Compound	System	Functional	Remark	O K-edge absorption onset at a cross section of 0.25 Mb [eV]	E_centroid (O K-edge XAS, 528–548 eV) [eV]	O K-edge XAS peak position (1st of 3 peaks) [eV]	Energy of the 2nd of 3 peaks in the O K-edge XANES [eV]	O K-edge photoabsorption peak location (no. 3 of 3) [eV]
amorphous InGaZnO_x (In/Ga/Zn molar ratio 1/1/2)	O atom (neighbours Ga at 1.83 Å (which has 4 O), Zn at 1.89 Å (4 O), Zn at 1.95 Å (4 O)), defect-free, quenched sample 1, 1 eV broadening, energy scale calibrated to ZnO's measured peak	r2SCAN with half a core hole	such values missed their lab check; a learned potential made the glass	532.43	538.96	536.2	537.7	545.6